compound, space group, case, theory, remark, result
MnBi2S4, P-1, "Al substituting for Mn (site 2 of 2), 1 in 4", PBEsol+DMFT, not the ground state, largest long-lived d-shell local moment in the paramagnetic state 4.784 Bohr magnetons; max. instantaneous d moment 4.807 Bohr magnetons
Pt3Se4Te2, -, "V substituting for Pt (next to 3 Se and 3 Te) in a sheet, 1 in 9", TM, -, total magnetization of the cell 1 Bohr magnetons; largest atomic spin magnetic moment 1.240 Bohr magnetons
Rb₂GeCl₄Br₂, I4/mmm, -, r2SCAN meta-GGA, -, lattice parameter a 7.233 Å; c-axis lattice parameter 10.12 Å
PuPt, Cmcm, "(0 0 1) face, film thickness 4.2 Å", PBEsol+SOC, -, magnetization M 2.52 μB/atom
ordered InP₀.₅Sb₀.₅, P3m1, "Si on the P site (Si_P), 1 in every 9 substituted", HSE06 hybrid DFT, -, substitution energy 1.28 eV
NbPd₃Zn₂, P4/mmm, "(1 1 0) face, film thickness 6.0 Å", r2SCAN+rVV10, -, density of states within about 0.2 eV of the Fermi energy 0.536 states/eV per atom
Fe₉AlGa₂, Immm, -, PET-OMat-S (machine-learned potential), -, atomic volume 11.8 Å3/atom
Ca3SiS, Imma, -, DFT (PBEsol), -, bulk modulus 42 GPa